Computed values

Q: What does r²SCAN with independent particles and HSE06's gap give for TaO(PO₄) (Pnma)?
A: The Abbe number (νd) is 29.2, the spread of the absorption onset energy E_onset between polarisations is 0.60 eV, the IPA optical dielectric constant is 3.20, the maximum theoretical power conversion efficiency (PCE) of a solar absorber layer 500 nm thick is 0.0 % and the absorption coefficient at 589 nm is 0.00 per μm.